Calculated properties

GGA-PBE gives a sheet of Ga2SeS (remark: doubtful) an E$_{vac}$ − E$_{CBM}$ of 3.9 eV. GFN1-xTB (tight binding) predicts that neutral C$_\text{Si}$ (site 3 of 4) in TaSi$_{4}$C$_{5}$ (P3m1, #156) (cell size N$_{atoms}$ = 40) has an average DOS within approximately ±0.4 eV of the Fermi level of 0.252 states/eV per atom. vdW-DF-cx gives the (001) surface plane of orthorhombic nickel monosilicide (Pnma, #62) (film 11.1 angstroms in thickness) an average DOS within approximately ±0.2 eV of the Fermi level of 0.380 states/eV per atom. PBE+U gives a film with its surfaces parallel to the (100) planes of ordered Zr$_{0.5}$Ti$_{0.5}$O$_{2}$ (roughly 8 Å in thickness, outermost O sites occupied by S) a calculated minimum direct band gap of 3.111 eV. GGA-PBEsol gives V substituting for Cr in CrMnSb2 (Pnnm) (25% V) an average DOS within approximately ±0.4 eV of the Fermi level of 0.654 states/eV per atom, a net magnetic moment of the simulation cell (spin only) of 21.03 μ_B and a maximum spin magnetic moment on a single atom of 2.977 μ_B. PW91 gives the (11$\bar{2}$0) surface plane of SnSi$_{2}$ (P3m1, #156) (6.2 Å thick hydrogen-passivated film) an E$_{vac}$ − E$_{VBM}$ of 4.9 eV. GGA-PBE gives Sb$_\text{S}$ (site 1 of 4) in CdZn$_{2}$S$_{2}$Te (P3m1, #156) (on 1 of 12 sublattice sites) (remark: doubtful: it includes the strain energy of another functional's geometry) a substitution energy E$_{sub}$ of 1.9 eV. GGA-PBE predicts that the (11$\bar{2}$0) surface plane of NiAs-type SnCu (film 4.1 angstroms in thickness) (remark: doubtful: it includes the strain energy of another functional's geometry) has a surface formation energy of 0.7 J m⁻². PBE+D3(BJ) gives Sb substituting for Nb in WNbO4 (P-6m2) (1 in 4) an average DOS within approximately ±0.4 eV of the Fermi level of 0.266 states/eV per atom. GGA-PBEsol gives the (110) surface of KHg2 (Imma) (8.6 Å film) an electron work function of 2.9 eV. r²SCAN gives a (110) film of PtFe (about 8 Å thick, with Ru for the outermost Fe) (remark: doubtful) an electron work function of 5.1 eV. GGA-PBEsol gives Sn$_\text{Ga}$ (site 1 of 6) in Ga$_{6}$P$_{2}$As$_{3}$Sb (P3m1, #156) (on 1 of 18 sublattice sites) a lattice constant a of 4.018 Å, a lattice parameter c of 19.86 Å, a doped-site bond distance d$_{avg}$, averaged over the 4 nearest neighbours of 2.628 Å and a lattice volume change on a per-atom basis of 1.773 %. SevenNet-l3i5 (machine-learned potential) predicts that SiGe$_{3}$N$_{4}$O$_{2}$ (P1, #1) has a modulus of rigidity (Hill average) of 62.29 GPa, a modulus of elasticity (Hill average) of 152.5 GPa, a highest phonon frequency at q = 0 for the cell used in the calculation of 952.1 1/cm, a Si$_{2}$N$_{2}$O–Ge$_{2}$N$_{2}$O mixing energy (Cmc21 endmembers as reference) of 7.551 meV/atom, a Poisson's ratio ν$_{H}$ in the Hill approximation of 0.224 and a v$_{L}$ (polycrystal) of 6.560 km/s. GGA-PBEsol gives As substituting for Si (site 4 of 4) in ZrTiSi4 (Amm2) (1 in 20) an average DOS within approximately ±0.4 eV of the Fermi level of 0.320 states/eV per atom. r²SCAN predicts that the (100) surface plane of PtNiAl$_{2}$ (I4/mmm, #139) (film 10.4 angstroms in thickness) has an electron work function of 4.8 eV. SevenNet-0 (machine-learned potential) predicts that Al$_{3}$PAs$_{2}$ (I$\bar{4}$m2, #119) has a single-crystal elastic constant C44 of 43.76 GPa, a Poisson's ratio ν$_{H}$ in the Hill approximation of 0.300, an estimated Vickers hardness (empirical correlation) of 5.339 GPa, a v$_{L}$ (polycrystal) of 6.209 km/s, a polycrystalline shear wave velocity of 3.317 km/s and a Debye temperature from elastic constants of 390.5 K. PBEsol+D3(BJ) predicts that Se substituting for Sb (next to 2 Al and 2 Ga) in Ga3AlP2Sb2 (Cm) (1 in 8) (remark: doubtful: it includes the strain energy of another functional's geometry) has a substitution energy E$_{sub}$ of -0.7 eV. r2SCAN+rVV10+SOC gives As$_\text{S}$ in a sheet of TaSSe (on 1 of 12 sublattice sites) (remark: doubtful: it includes the strain energy of another functional's geometry) a substitution energy E$_{sub}$ of 1.7 eV. GGA-PBEsol predicts that the (001) surface plane of LaTiGe$_{2}$ (Cmcm, #63) (film 4.1 angstroms in thickness) has an average DOS within approximately ±0.2 eV of the Fermi level of 1.406 states/eV per atom. MACE-MPA-0+D3(BJ) (machine-learned potential) gives PbO (Pmn21) (remark: doubtful) a formation energy from the elements of -1.2 eV atom⁻¹. Experimentally, PbO (litharge, tetragonal, B10 type, P4/nmm) has a formation enthalpy of -219.2 kJ/mol, or -1.136 eV/atom (298 K). GGA-PBE gives the (110) surface plane of aluminium antimonide (AlSb) (film 8.7 angstroms in thickness) a calculated band gap of 0.7 eV. In experiments on bulk AlSb (sphalerite, F-43m), the band gap is 1.6 eV (298 K). HSE06@PBE gives the (11-20) surface of MgCdSSe (P3m1) (4.2 Å film) an E$_{vac}$ − E$_{VBM}$ of 7.0 eV. GGA-PBEsol gives AuCuSn$_{2}$ (Imm2, #44) a mean atomic volume of 20 Å³/atom. DFT-LDA predicts that Mg$_\text{In}$ (site 2 of 2) in In$_{2}$GaP$_{3}$ (P3m1, #156) (on 1 of 8 sublattice sites) has a lattice constant a of 3.998 Å, a lattice parameter c of 9.931 Å, a doped-site bond distance d$_{avg}$, averaged over the 4 nearest neighbours of 2.464 Å and a lattice volume change on a per-atom basis of -0.630 %.